crystal  system  theory  remark  ¹¹⁵In Fermi contact hyperfine coupling [MHz]  A_min(¹¹⁵In) (hyperfine principal value of smallest magnitude) [MHz]  ¹¹⁵In HFCC (intermediate-magnitude principal component) [MHz]  A_max(¹¹⁵In) (hyperfine principal value of largest magnitude) [MHz]
amorphous In-Ga oxide (In:Ga = 3:1)  In atom (neighbours O at 2.09, 2.11, 2.16, 2.17 and 2.58 Å; nearest metal In at 2.90 Å; 3.7 Å from the defect) at an O vacancy holding one H (charge 0; as H on metal; the missing O was bonded to 2 In and 2 Ga; nearest metals Ga at 2.0 Å, In at 2.3 Å, Ga at 2.4 Å, In at 2.4 Å and Ga at 3.4 Å)  HSE06 on r2SCAN geometries  not checked against measurements; a learned potential made the glass; it may ionize in a larger cell; this method's Ga and In couplings were 30 to 70% too small in two measured radicals; the isotropic part lacks core polarization; this form is never the stable one in HSE06  1378  1320  1323  1491